Simulation summary

At the r2SCAN level, a two-dimensional crystal of ReMoWS6 (-1.2% uniaxial strain in its plane, at right angles to a shortest lattice vector) shows a lateral strain ε_lat (in-plane) of 0.502 %.

At the LAK level, IrPtGeSi in Pm shows a computed energy gap of 0.00 eV.

According to HSE06, a two-dimensional crystal of lead(II) oxide (PbO) has a computed direct band gap of 3.476 eV.

According to PBEsol, monoclinic ZnC2Se2 in Pc, no. 7 has a volume per atom of 15.1 Å3/atom.